We ran rev-vdW-DF2 on adsorbed Si₂H₆ on Mo(110) with preadsorbed Br at 3.6 atoms/nm² (supercell area of 1.12 nm²) (remark: it may split as it lands) and found that its minimum bond length from adsorbed-species silicon to surface molybdenum is 2.57 Å, its minimum bond length from adsorbed-species hydrogen to surface molybdenum is 1.84 Å, its longest Si-H bond length in the adsorbate is 1.79 Å and its intra-adsorbate Si–Si bond length is 2.36 Å.